DFT results

Crystal	Symmetry	System	Theory	Remark	Result
InGaZnO₄ (amorphous, surface OH: 6.9 nm⁻²)	-	band of the symmetric Ga-C stretch of CH3 bonded to Ga (one mode per cell) at the reacting site before the step O-GaMe2* + H2O → O-GaMe(OH)* + CH4 (earlier: GaMe3 binds at O-H and loses Me as CH4), A_cell = 1.2 nm²	r2SCAN+rVV10	one small patch, and a learned potential made the glass	mean bond distance of the stretching bonds 1.956 Å; Cartesian harmonic force constant k coupling the two atoms along their bond 12.2 eV/Å²
ZnS	F-43m	substitutional Li on the Zn site at a perfect screw dislocation, Burgers vector 1/2⟨110⟩, line along ⟨110⟩, core structure: shuffle set, in the middle of a six-membered ring, one defect per 15.2 Å of line	dielectric-dependent r2SCAN hybrid on r2SCAN geometries	the same calculation in r2SCAN missed its lab check in Si	defect–dislocation binding energy for q = -1, positive for attraction 0.47 eV
siloxane-terminated α-quartz SiO₂(0001), bare	-	etch step (*O)3SiF + HF(g) + HF(g) → (*O)2SiF2 + *OH + HF(g) (HF breaking the Si-O back bond, with a second HF as the proton's relay; once the site has reacted with 1 HF), 1.44 nm² slab model	rev-vdW-DF2//r2SCAN+rVV10	r2SCAN+rVV10 missed its lab check on barriers; a better way to the gas may need less	largest forward energy span between any two states of the reaction profile, including desorption 0.86 eV
wurtzite GaN	P63mc	Hg on Ga's site, charge +1, spin 1, about Cs symmetry, nucleus: N with 3 Ga at 1.95 to 1.96 Å and 1 Hg at 2.29 Å, with the most spin, mean of 2 alike	hybrid DFT (HSE06)	-	atomic p spin population ρp (PAW sphere) 0.380 electrons